First-principles data

Compound  Symmetry  Theory  Result
hexagonal ZrS  #189  r2SCAN  formation energy per atom -1.60 eV/atom
trigonal KLiZrF6  #149  PET-MAD-S 1.6 (machine-learned potential)  bulk modulus B_0 30 GPa